Calculated properties

Formula  Symmetry  System  Functional  Remark  Lattice thermal conductivity κL at 300 K in the mass-only approximation for defect scattering [W m⁻¹ K⁻¹]
4H-SiC  P63mc  Co on C's site, 4H polytype, quasi-cubic (k) C site, charge +1, Co relaxed off the site, like an interstitial beside a vacancy, no free-carrier scattering, 1e20 defects/cm³, averaged over directions  PBEsol (partly with r2SCAN force constants) + T-matrix and Boltzmann transport  the same calculation in r2SCAN missed its lab check on dopants that give free carriers; from a small supercell, whose images affect the defect strongly; rough, as a distortion around the defect is nearly unstable  220